Simulation summary

Crystal & Symmetry & System & Theory & Result \\
\hline
InGa4P3Sb2 & R3m & -1.5% biaxial strain in the (0001) plane & r²SCAN & elastic strain energy 5.270 meV atom⁻¹; average in-plane stress (σ_xx + σ_yy)/2 (tensile > 0) -2.334 GPa \\
ZrGe & Cmcm & +3% biaxial strain in the (001) plane & PET-OMAD-S (machine-learned potential) & elastic strain energy 19.72 meV atom⁻¹; average in-plane stress (σ_xx + σ_yy)/2 (tensile > 0) 5.347 GPa \\
Sr2LuWO6 & C2/m & +2.25% shear strain between [100] and [010] & PET-OMAD-S (machine-learned potential) & elastic strain energy 0.570 meV atom⁻¹; shear component of the stress tensor 0.498 GPa \\
GeSi8C & R3m & +1.5% biaxial strain in the (10-10) plane, other dimensions held & GFN1-xTB (tight binding) & elastic strain energy 6.480 meV atom⁻¹; average in-plane stress (σ_xx + σ_yy)/2 (tensile > 0) 3.427 GPa \\